| crystal | symmetry | case | method | remark | result |
|---|---|---|---|---|---|
| tetragonal Al₃Ru₂ | I4/mmm | dissolved Si, chemical potentials bounded by the elemental phases or spontaneous vacancy formation, competing compounds not considered | RPBE on r2SCAN geometries | the same calculation in r2SCAN missed its lab check; may not be converged with the cell's size; this route is in doubt | equilibrium E_a for Ru-vacancy-assisted diffusion from the ground-state site, Ru-rich 7.55 eV; Al-rich equilibrium activation enthalpy of diffusion via V_Ru, with its most stable site as the zero of energy 3.06 eV |
| cubic RuAl (ruthenium aluminide) | Pm3̄m | dissolved Cd, chemical potentials bounded by the elemental phases or spontaneous vacancy formation, competing compounds not considered | RPBE on r2SCAN geometries | the same calculation in r2SCAN missed its lab check; this route is in doubt | equilibrium E_a for Ru-vacancy-assisted diffusion from the ground-state site, Ru-rich 3.62 eV; Ru-rich equilibrium activation enthalpy of diffusion via V_Al, with its most stable site as the zero of energy 5.57 eV; Al-rich equilibrium activation enthalpy of diffusion via V_Ru, with its most stable site as the zero of energy 2.35 eV; equilibrium E_a for Al-vacancy-assisted diffusion from the ground-state site, Al-rich 9.38 eV |
| cubic TiRu | Pm3̄m | dissolved Sn, chemical potentials bounded by the elemental phases or spontaneous vacancy formation, competing compounds not considered | PBEsol on r2SCAN geometries | the same calculation in r2SCAN missed its lab check; this route is in doubt | equilibrium E_a for Ru-vacancy-assisted diffusion from the ground-state site, Ru-rich 9.21 eV; Ru-rich equilibrium activation enthalpy of diffusion via V_Ti, with its most stable site as the zero of energy 4.78 eV; Ti-rich equilibrium activation enthalpy of diffusion via V_Ru, with its most stable site as the zero of energy 5.23 eV; equilibrium E_a for Ti-vacancy-assisted diffusion from the ground-state site, Ti-rich 6.84 eV |